We ran PBEsol ΔSCF on r2SCAN+rVV10 geometries on a surface Ru atom (bonded to 6 Al and 4 Ru, and to S of the adsorbate; 0.1 Å above the adsorbate-free surface's top heavy atom; one of 2 alike) beside intact adsorbed BuSH on bare RuAl(110) (coverage 1.00 per nm²) (remark: its lab check passed, but had no case like this; at best metastable, as a reacted form is lower) and found that its Ru 3d5/2 BE shift from the substrate signal is 0.20 eV.